| Formula | Symmetry | Functional | ΔHf [eV atom⁻¹] |
|---|---|---|---|
| LaZn2Sn2 | I4/mmm | DFT (r2SCAN) | -0.39 |
| GaPTeSe3 | No. 1 | r²SCAN+rVV10 | -0.27 |
| Al5Pd6Zr | No. 65 | DFT (r2SCAN) | -0.83 |
| Zn4Cu3Ir2 | No. 12 | DFT (r2SCAN) | -0.15 |
| MgZr5Zn4 | P4/mmm | DFT (r2SCAN) | -0.23 |
| GaCr4C2S | No. 187 | DFT (r2SCAN) | -0.26 |
| WVTa6 | No. 65 | DFT (r2SCAN) | -0.01 |
| In2Au4Ba | No. 139 | DFT (r2SCAN) | -0.49 |
| AgCaF6 | No. 2 | DFT (r2SCAN) | -2.17 |
| PuMn3Cs2F12 | No. 12 | r²SCAN+U | -3.23 |
| AlAg6F8 | No. 164 | DFT (r2SCAN) | -1.72 |
| ScTi3Pd6 | P21/m | DFT (r2SCAN) | -0.67 |